DFT results

According to revTPSS, SnGeSe2Te2 (space group P1) has a median optical transition energy of 3.348 eV.
According to HSE06 hybrid DFT, K substituting for Sr (site 2 of 2) in Sr3Fe2CoO9 (space group P-3m1) (1 in 9) (remark: doubtful: it includes the strain energy of another functional's geometry) has a substitutional energy of 4.47 eV.
According to r2SCAN meta-GGA, a neutral missing carbon atom (VC) in triclinic Ge₆SiC (space group P1, triclinic) (periodic cell with 32 atoms) has an electronic DOS in a window of about ±0.4 eV centered on the Fermi energy of 0.173 states/eV per atom.
According to HSE06 hybrid DFT, Ga4BiSb3 (space group P-43m) (remark: doubtful: it includes the strain energy of another functional's geometry) has a ΔHf of -0.19 eV/atom.
According to MS1, substitutional tellurium on the sulfur site (TeS) in tetragonal CdZn₃S₂Se₂ (space group P4̄m2, tetragonal) (1/8 substitution) has a theoretical widest gap in the density of states around EF of 1.548 eV and a theoretical HOMO-LUMO gap of 1.548 eV.
At the WC level, substitutional zinc on the silver site (ZnAg) (site 3 of 3) in trigonal intermetallic PdNi₂Ag₃In₉ (space group P3m1, trigonal) (1/9 substitution) shows an electronic DOS in a window of about ±0.4 eV centered on the Fermi energy of 0.327 states/eV per atom.
According to PET-OMat-S (machine-learned potential), HgPb3Te4 (space group Pm-3m) has a volume per atom of 34.0 Å³/atom.
According to PET-OMat-S (machine-learned potential), the (001) surface of CoGa2 (space group Cmcm) (6.9 Å film) has a surface energy σ of 1.19 J/m^2.